compound & symmetry & system & functional & result \\
\hline
hafnium tungsten carbide (HfW₂C₃) & P3̄m1 & - & vdW-DF2 & density of states N(E) averaged over approximately EF ± 0.2 eV 0.462 states/eV per atom \\
NiCuIn4 & P4/mmm & on the lattice of NiAuIn4 & r²SCAN+rVV10 & density of states N(E) averaged over approximately EF ± 0.2 eV 0.361 states/eV per atom \\
SbGa₄As₅ & R3m & - & r²SCAN+SOC & density of states N(E) averaged over approximately EF ± 0.2 eV 0.334 states/eV per atom \\
titanium palladium nickel silicide (TiPdNiSi) & F4̄3m & - & r²SCAN+rVV10 & density of states N(E) averaged over approximately EF ± 0.2 eV 0.577 states/eV per atom; mean Fermi speed 3.392 10⁵ m/s \\
Co₂Fe intermetallic & C2/c & - & PBEsol+SOC & density of states N(E) averaged over approximately EF ± 0.2 eV 1.098 states/eV per atom; maximum atom-resolved spin moment 2.471 Bohr magnetons; largest orbital moment magnitude on any atom 0.075 Bohr magnetons \\
ZnNbCu₄ intermetallic & F4̄3m & - & hybrid DFT (HSE06) & density of states N(E) averaged over approximately EF ± 0.2 eV 0.558 states/eV per atom \\
ScTi₃ intermetallic & Cmcm & - & HSE12s & density of states N(E) averaged over approximately EF ± 0.2 eV 0.577 states/eV per atom \\
A15 trivanadium silicide & Pm3̄n & -3% axial strain in the [110] direction & DFT-PBEsol & density of states N(E) averaged over approximately EF ± 0.2 eV 1.327 states/eV per atom; strain energy per atom 3.431 meV per atom; uniaxial stress σ (positive in tension) -4.918 GPa \\